First-principles data

We ran DFT (r2SCAN) on BaO₁₂Sc₂Se₄ (No. 2) and found that its B/G is 1.89, its P-wave velocity V_P is 4.24 km s⁻¹, its transverse sound velocity is 2.36 km s⁻¹, its average sound velocity is 2.63 km s⁻¹, its θ_D is 311 K and its κ_min is 0.79 W/m·K.
We ran DFT (r2SCAN) on BiCa₃O₆ (No. 148) (remark: metallic, and in good metals electrons carry most of the heat) and found that its B/G is 4.58, its P-wave velocity V_P is 5.17 km s⁻¹, its transverse sound velocity is 2.13 km s⁻¹, its average sound velocity is 2.41 km s⁻¹, its θ_D is 289 K and its κ_min is 0.86 W/m·K.
When CrRhPd2 (P4/mmm) is calculated with DFT (r2SCAN) (remark: metallic, and in good metals electrons carry most of the heat), the B/G is 2.27, the P-wave velocity V_P is 5.31 km s⁻¹, the transverse sound velocity is 2.80 km s⁻¹, the average sound velocity is 3.13 km s⁻¹, the θ_D is 384 K and the κ_min is 1.0 W/m·K.
When Ru₃Ta (No. 166) is calculated with DFT (r2SCAN) (remark: metallic, and in good metals electrons carry most of the heat), the B/G is 2.62, the P-wave velocity V_P is 5.69 km s⁻¹, the transverse sound velocity is 2.86 km s⁻¹, the average sound velocity is 3.21 km s⁻¹, the θ_D is 392 K and the κ_min is 1.1 W/m·K.
When K3DyAs2S8 (C2/c) is calculated with r2SCAN+rVV10, the B/G is 1.81, the P-wave velocity V_P is 3.35 km s⁻¹, the transverse sound velocity is 1.89 km s⁻¹, the average sound velocity is 2.10 km s⁻¹, the θ_D is 209 K and the κ_min is 0.44 W/m·K.
When Cu₂Mg₃Y₂ (No. 12) is calculated with DFT (r2SCAN) (remark: metallic, and in good metals electrons carry most of the heat), the B/G is 2.70, the P-wave velocity V_P is 4.49 km s⁻¹, the transverse sound velocity is 2.24 km s⁻¹, the average sound velocity is 2.51 km s⁻¹, the θ_D is 267 K and the κ_min is 0.64 W/m·K.
When PdTi₄ (No. 139) is calculated with DFT (r2SCAN) (remark: metallic, and in good metals electrons carry most of the heat), the B/G is 2.93, the P-wave velocity V_P is 5.54 km s⁻¹, the transverse sound velocity is 2.68 km s⁻¹, the average sound velocity is 3.02 km s⁻¹, the θ_D is 353 K and the κ_min is 0.94 W/m·K.
When MgP₂Pt₂Y (No. 194) is calculated with DFT (r2SCAN) (remark: metallic, and in good metals electrons carry most of the heat), the B/G is 2.51, the P-wave velocity V_P is 4.60 km s⁻¹, the transverse sound velocity is 2.35 km s⁻¹, the average sound velocity is 2.63 km s⁻¹, the θ_D is 301 K and the κ_min is 0.77 W/m·K.